First-principles data

crystal & symmetry & system & functional & a-axis length [Å] & lattice constant c [Å] & average of the 6 shortest interatomic distances from the doping site [Å] & change in average atomic volume [%] \\
\hline
ZrTi2V2N5 & R-3m & C substituting for N (next to 6 V), 1 in 20 & r2SCAN meta-GGA & 3.013 & 36.86 & 2.038 & 0.369 \\